{"formula": "AgAlSnSe4", "sg": "I-4", "case": "(112) surface, another cut", "xc": "r2SCAN", "remark": "may be polar", "E_surf [J/m^2]": 0.60}
{"formula": "Ba4Ge3Bi", "sg": "Amm2", "case": "(001)-oriented surface", "xc": "r2SCAN+rVV10", "E_surf [J/m^2]": 0.41}
{"formula": "BeGeAs2", "sg": "Pca21", "case": "(001)-oriented surface", "xc": "r2SCAN", "remark": "may be polar", "E_surf [J/m^2]": 1.07}
{"formula": "K2Sc6Se6S3", "sg": "P2/m", "case": "(103)-oriented surface", "xc": "r2SCAN", "E_surf [J/m^2]": 0.49}
{"formula": "titanium phosphide (Ti2P3)", "sg": "P63/mmc", "case": "(0001)-oriented surface", "xc": "r2SCAN", "E_surf [J/m^2]": 0.84}
{"formula": "thallium magnesium oxide (Tl2MgO4)", "sg": "P4122", "case": "(110)-oriented surface", "xc": "r2SCAN", "E_surf [J/m^2]": 0.97}
{"formula": "lanthanum platinum boride (La7Pt20B8)", "sg": "I4/mmm", "case": "(112)-oriented surface", "xc": "r2SCAN", "E_surf [J/m^2]": 1.39}
{"formula": "La-Ru-Ir compound La2RuIr5", "sg": "P-3m1", "case": "(0001)-oriented surface", "xc": "r2SCAN+rVV10", "E_surf [J/m^2]": 1.85}
{"formula": "KLiBaCaH6", "sg": "F-43m", "case": "(110)-oriented surface", "xc": "r2SCAN", "E_surf [J/m^2]": 0.40}
{"formula": "FeSb8(BF4)7F36", "sg": "Cm", "case": "(11-1)-oriented surface", "xc": "r2SCAN+rVV10", "E_surf [J/m^2]": 0.14}
{"formula": "Ba2SrMgTa2O9", "sg": "P63/mmc", "case": "(10-11)-oriented surface", "xc": "r2SCAN", "remark": "may be polar", "E_surf [J/m^2]": 1.16}
{"formula": "cesium lead sulfide (Cs2PbS3)", "sg": "C2/m", "case": "(010)-oriented surface", "xc": "r2SCAN", "E_surf [J/m^2]": 0.13}
{"formula": "monoclinic CoSb2", "sg": "P21/c", "case": "(11-1)-oriented surface, non-spin-polarized", "xc": "r2SCAN", "E_surf [J/m^2]": 1.12}
{"formula": "MgSi4C4O", "sg": "R3m", "case": "(01-12)-oriented surface", "xc": "r2SCAN+rVV10", "remark": "may be polar", "E_surf [J/m^2]": 3.25}
{"formula": "scandium nickel germanide (Sc2NiGe6)", "sg": "C2/m", "case": "(111)-oriented surface, non-spin-polarized", "xc": "r2SCAN+rVV10", "E_surf [J/m^2]": 1.39}
{"formula": "sodium yttrium sulfide (NaY2S3)", "sg": "C2/m", "case": "(10-1)-oriented surface", "xc": "r2SCAN", "E_surf [J/m^2]": 0.57}
{"formula": "Cu2SeS", "sg": "Pna21", "case": "(120)-oriented surface", "xc": "r2SCAN", "E_surf [J/m^2]": 0.45}
{"formula": "ZrNb2Cl6", "sg": "P-1", "case": "(010) surface", "xc": "r2SCAN+rVV10", "E_surf [J/m^2]": 0.20}
{"formula": "CaBAsO5", "sg": "C2/c", "case": "(110)-oriented surface", "xc": "r2SCAN", "E_surf [J/m^2]": 0.65}
{"formula": "K3Gd(BO3)2", "sg": "Pnma", "case": "(012)-oriented surface", "xc": "r2SCAN", "E_surf [J/m^2]": 0.69}
{"formula": "Pt2Nb4N3", "sg": "P63/mmc", "case": "(0001) surface", "xc": "r2SCAN", "E_surf [J/m^2]": 1.37}
{"formula": "magnesium tin telluride (Mg30SnTe32)", "sg": "P-43m", "case": "(110)-oriented surface", "xc": "r2SCAN+rVV10", "E_surf [J/m^2]": 0.48}
{"formula": "hafnium vanadium nitride (Hf2V3N5)", "sg": "C2/m", "case": "(010)-oriented surface", "xc": "r2SCAN", "E_surf [J/m^2]": 1.62}
{"formula": "Gd-Pd-Sn compound GdPd6Sn", "sg": "Fm-3m", "case": "(110)-oriented surface", "xc": "r2SCAN", "E_surf [J/m^2]": 1.47}
{"formula": "titanium carbide (Ti3C)", "sg": "P-3m1", "case": "(0001)-oriented surface", "xc": "PBEsol", "E_surf [J/m^2]": 1.95}
{"formula": "La4LuON4", "sg": "C2/m", "case": "(101)-oriented surface", "xc": "r2SCAN+rVV10", "E_surf [J/m^2]": 1.02}
{"formula": "KBiTe2", "sg": "Fd-3m", "case": "(110) surface", "xc": "r2SCAN", "E_surf [J/m^2]": 0.28}
{"formula": "scandium aluminum oxide (ScAlO3)", "sg": "R3c", "case": "(01-12)-oriented surface", "xc": "r2SCAN", "E_surf [J/m^2]": 1.64}
{"formula": "thallium titanium fluoride (Tl2TiF6)", "sg": "P-3m1", "case": "(0001)-oriented surface", "xc": "r2SCAN+U+rVV10", "E_surf [J/m^2]": 0.27}
{"formula": "cesium bismuth oxide (Cs3BiO)", "sg": "P31", "case": "(01-11)-oriented surface", "xc": "r2SCAN+rVV10", "remark": "may be polar", "E_surf [J/m^2]": 0.33}
{"formula": "calcium lead copper oxide (Ca7PbCu8O16)", "sg": "P4/mmm", "case": "(100)-oriented surface", "xc": "r2SCAN", "remark": "may be polar", "E_surf [J/m^2]": 1.15}
{"formula": "TaMo2Te5I", "sg": "Pmmn", "case": "(031)-oriented surface", "xc": "r2SCAN+rVV10", "remark": "perhaps lowered by a distortion", "E_surf [J/m^2]": 0.26}